AlN (aluminum nitride), defect pair of a Li-on-Al substitution and a Ca-on-Al substitution (LiAl–CaAl), charge -2, spin 1/2, about Cs symmetry, nucleus: Al with 4 N at 1.83 to 1.90 Å, 1.83 Å from the atom with the most spin, mean of 2 alike / PBEsol on HSE06 geometries (remark: the isotropic part lacks core polarization) / isotropic component of the aluminum-27 hyperfine interaction -22.9 MHz / axial part b of the aluminum-27 hyperfine interaction (A∥ = A_iso + 2b) 0.74 MHz
alpha-Al2O3, defect pair of a Hf-on-Al substitution and a Ga-on-Al substitution (HfAl–GaAl), charge 0, spin 1/2, about C3 symmetry, nucleus: Al with 6 O at 1.80 to 2.00 Å, 2.91 Å from the atom with the most spin, mean of 3 alike / hybrid DFT (HSE06) (remark: this charge is never the stable one; the isotropic part lacks core polarization) / isotropic component of the aluminum-27 hyperfine interaction -3.18 MHz / axial part b of the aluminum-27 hyperfine interaction (A∥ = A_iso + 2b) 0.52 MHz